When the (001) surface of WMo in P21/m (20.5 Å film) is calculated with PET-OMAD-S (machine-learned potential), the specific surface energy is 3.6 J/m2.

When the (010) face of ordered WGe$_{0.5}$Si$_{1.5}$ in Amm2 (film 11.5 angstroms in thickness) is calculated with GGA-PBE, the calculated bandgap energy is 0.0 eV.

We ran PBE+D3(BJ) on a substitutional As impurity at the Se site in Sc$_{2}$CuS$_{3}$Se in P$\bar{6}$m2 (1/4 substitution) and found that its average DOS within approximately ±0.4 eV of the Fermi level is 0.398 states/eV per atom, its spin polarization near the Fermi level is -30.41 %, its net spin magnetization integrated over the cell is 2.28 μB and its largest local magnetic moment (spin contribution) is 0.227 μB.

When the (010) face of NaCuO$_{2}$ (sodium cuprate(III)) in C2/m (film 8.3 angstroms in thickness) is calculated with GGA-PBE, the average nearest-neighbor distance is 1.876 Å, the slab thickness between the outermost nuclei is 7.277 Å and the smallest interatomic separation is 1.434 Å.

When the (001) face of Li$_{2}$TiF$_{6}$ (lithium hexafluorotitanate) in P4$_{2}$/mnm (film 17.8 angstroms in thickness) is calculated with GGA-PBEsol, the electron affinity χ is 3.6 eV.

When neutral antisite Hf on the Zr sublattice (next to 5 Hf, 1 Sn and 6 Zr) in Hf$_{3}$Zr$_{4}$Sn in Pmm2 (32-site supercell) is calculated with GGA-PBE, the average DOS within approximately ±0.4 eV of the Fermi level is 1.036 states/eV per atom.

We ran GGA-PBE on a neutral P self-interstitial in ordered Ta$_{0.25}$Nb$_{0.75}$P in P1 (24-atom supercell, referenced to the pure elements) (remark: doubtful: it includes the strain energy of another functional's geometry) and found that its formation energy E$_{f}$ is 4.1 eV.

When the (010) face of ordered Sc$_{0.25}$Al$_{0.75}$N in Cm (film 4.8 angstroms in thickness) is calculated with GGA-PBE, the electron affinity χ is 2.9 eV.

We ran revPBE on a (001) surface slab of FeCoNi (slab thickness of about 12 Å, indexed in the ordered cell, Fe atoms nearest the surface replaced with Pd) and found that its average DOS within approximately ±0.2 eV of the Fermi level is 1.028 states/eV per atom, its spin polarization near the Fermi level is -70.13 % and its largest local magnetic moment (spin contribution) is 2.746 μB.

We ran GGA-PBE on a neutral Ti-site vacancy (site 2 of 2) in ordered Zr$_{0.5}$Ti$_{0.5}$N in C2/m (24-atom supercell, referenced to the pure elements) (remark: doubtful: it includes the strain energy of another functional's geometry) and found that its formation energy E$_{f}$ is 2.9 eV.

When an atomically thin sheet of VSe$_{2}$ (vanadium diselenide) in P$\bar{3}$m1 (number of layers: 4) is calculated with rev-vdW-DF2 (remark: not the ground state), the net magnetization is 0.0 μ_B/atom.

When TaNbP2 in Cm is calculated with GGA-PBEsol, the polycrystalline shear modulus in the Voigt-Reuss-Hill approximation is 118.0 GPa, the Young's modulus E in the Hill approximation is 298.4 GPa, the polycrystalline Poisson's ratio ν (Hill average) is 0.265, the polycrystalline P-wave velocity is 6.403 km/s, the speed of sound (shear waves, polycrystal) is 3.622 km/s and the θ$_{D}$ from the mean sound velocity is 481.0 K.